Computed values

- CuNi3Ta4Si4 (Pm, no. 6): r2SCAN density 11.14 g/cm³, cohesive energy 6.34 eV/atom, states at Fermi level 0.436 per eV per atom
- AuNa (P63/mmc, no. 194): r2SCAN density 7.19 g/cm³, states at Fermi level 0.219 per eV per atom
- ilmenite-type SnCaO3: r2SCAN+rVV10 density 5.18 g/cm³, energy above competing phases 24 meV/atom, cohesive energy 5.40 eV/atom [expt.: SnCaO3 (perovskite type, Pnma): density = 5.572 g/cm³ (X-ray cell volume)]
- MoCrKS4 (Pm, no. 6): r2SCAN+rVV10 density 3.46 g/cm³, energy above competing phases 143 meV/atom, cohesive energy 4.30 eV/atom